Crystal & System & Method & Remark & Equilibrium defect charge at EF − EV = 0, referenced to the 4H-SiC valence band [e] & Thermodynamically stable charge state with the Fermi level at the 4H-SiC CBM [e] \\
\hline
O vacancy near the nitrided SiO2/4H-SiC interface (polar faces) & interface 1: nitrided SiO2/4H-SiC(0001), Si face, depth into amorphous SiO2: 0.9 Å, site coordination: 2 Si & HISS & one site in one model; shallow levels aren't counted & 2 & 0.00 \\